{"formula": "ordered Sn0.75Ge0.25Te0.125Se0.875", "sg": "I4/mmm", "xc": "DFT (PBEsol)", "atomic volume [A^3/atom]": 25.8}
{"formula": "Li2MgGe (lithium magnesium germanide)", "sg": "F-43m", "xc": "r2SCAN meta-GGA", "atomic volume [A^3/atom]": 16.3}
{"formula": "MgGeTl2In2O8", "sg": "Cm", "xc": "DFT (PBEsol)", "atomic volume [A^3/atom]": 14.4}
{"formula": "AuInSTe", "sg": "R3m", "xc": "PET-OMat-S (machine-learned potential)", "atomic volume [A^3/atom]": 30.2}
{"formula": "NaBrI6", "sg": "R-3m", "xc": "DFT (PBEsol)", "atomic volume [A^3/atom]": 45.2}
{"formula": "ScZrN2 (scandium zirconium nitride)", "sg": "P4/mmm", "xc": "r2SCAN meta-GGA", "atomic volume [A^3/atom]": 11.7}
{"formula": "intermetallic HfZr2Ag", "sg": "P4/mmm", "case": "+1% biaxial strain in the (110) plane", "xc": "OFR2", "atomic volume [A^3/atom]": 21.0}
{"formula": "intermetallic Pu2Pt2Sn", "sg": "P4/mbm", "xc": "DFT (PBEsol)", "atomic volume [A^3/atom]": 21.5}